* VS2 in R-3m, -1.6% biaxial strain in the (0001) plane: rVV10 lowest zone-center optical phonon frequency (negative if imaginary) 234.3 cm-1